DFT results

Q: What does vdW-DF-C09 give for the (100) surface of CrTaO4 (space group Cmmm) (6.5 Å film)?
A: The average DOS within approximately ±0.2 eV of the Fermi level is 0.455 states/eV per atom, the spin polarization near the Fermi level is 54.61 % and the maximum spin magnetic moment on a single atom is 2.430 μB.

Task: estimate the GGA-PBEsol result for a (0 0 1)-oriented surface of CoFe (space group Imma) (film 7.9 angstroms in thickness).
Answer: average DOS within approximately ±0.2 eV of the Fermi level 0.802 states/eV per atom, spin polarization near the Fermi level -59.02 % and maximum spin magnetic moment on a single atom 2.827 μB